Calculated properties

Compound; System; Theory; Remark; Result
clean Ge(001) 2×1; neutral B atom on Ge's site, cell cross-section 1.28 nm² parallel to the surface; RPBE//r²SCAN+rVV10; "r2SCAN+rVV10 missed its lab check; includes a rearrangement of the surface"; ΔE(9→2), negative when favorable 0.29 eV
clean Si(001)-2×1, with its top layer of Ge; neutral Ga atom on Si's site, 2.36 nm² cell; RPBE//r²SCAN+rVV10; "r2SCAN+rVV10 missed its lab check; may include the trapping of the dopant's carrier"; "ΔE(9→2), negative when favorable -0.31 eV; segregation energy to the 3rd atomic layer from the 9th, between the dimer rows (negative = energetically favored) -0.30 eV; E_seg(9→3), site below a dimer row, negative = favourable -0.31 eV; E_seg(9→4), inter-row site, negative = favourable -0.21 eV; energy of the atom in the fourth layer under a dimer row relative to the ninth layer -0.07 eV; layer-9-to-layer-6 segregation energy, negative values favour segregation -0.05 eV"